Calculated properties

- SnIrF6 (space group R-3, #148): r²SCAN E_form -1.9 eV/atom
- RuW3Ni2Co2Al8 (space group Fmmm, #69): LDA (remark: doubtful: it includes the strain energy of another functional's geometry) E_form -0.3 eV/atom
- Yb2PdAuSb2 (space group P-4m2): AM05 (remark: doubtful: it includes the strain energy of another functional's geometry) E_form -0.9 eV/atom
- Cu2InGa4 (space group C2/m, #12): optB88-vdW (remark: doubtful: it includes the strain energy of another functional's geometry) E_form 0.1 eV/atom
- CrAu5 (space group C2/m, #12): r²SCAN (remark: doubtful: it includes the strain energy of another functional's geometry) E_form 0.0 eV/atom
- In2SiO (space group I-42d): SevenNet-l3i5 (machine-learned potential) E_form -0.4 eV/atom
- Li2ZnGeS4 (space group I-42m): LDA (remark: doubtful: it includes the strain energy of another functional's geometry) E_form -1.0 eV/atom
- Ti2CoAg (space group I4/mmm, #139): PET-OMat-S (machine-learned potential) E_form 0.0 eV/atom
- YAlB2O6 (space group R-3, #148): MACE-MPA-0+D3(BJ) (machine-learned potential) E_form -3.1 eV/atom
- TaIr (space group P4/nmm, #129): r²SCAN E_form -0.4 eV/atom
- MnSb4 (space group Fmmm, #69): MACE-MPA-0 (machine-learned potential) (remark: doubtful) E_form 0.1 eV/atom
- LiIrGe2O6 (space group R3, #146): HSE E_form -1.4 eV/atom
- MgLa3S (space group Pmmm): r²SCAN+rVV10 (remark: doubtful: it includes the strain energy of another functional's geometry) E_form -0.9 eV/atom
- TaRuCo (space group P63/mmc, #194): PET-OMat-S (machine-learned potential) E_form -0.3 eV/atom
- Cu7Fe (space group Fm-3m, #225): MACE-MPA-0 (machine-learned potential) (remark: not the ground state) E_form 0.1 eV/atom
- Hf3VFe4 (space group P4/mmm, #123): LDA E_form -0.3 eV/atom
- TiWV2C4 (space group C2/m, #12): r²SCAN+D3(BJ) E_form -0.6 eV/atom
- ordered Zr0.5Ti0.5PdSi (space group P-4m2, #115): r²SCAN E_form -0.8 eV/atom
- CdGa2GeAs4 (space group I-42m, #121): GGA-PBEsol E_form -0.2 eV/atom
- NaBrF6 (space group R-3m, #166): PET-MAD-S 1.6 (machine-learned potential) E_form -1.4 eV/atom
- In6GaSb7 (space group R3, #146): vdW-DF3-opt1 E_form -0.1 eV/atom
- TiRu2RhAl2 (space group P4mm, #99): SG4 E_form -0.8 eV/atom
- ordered In0.75Al0.25As0.5Sb0.5 (space group Amm2, #38): GGA-PBEsol E_form -0.1 eV/atom
- Ba3PtPd8 (space group R-3m, #166): AM05 (remark: doubtful: it includes the strain energy of another functional's geometry) E_form -0.5 eV/atom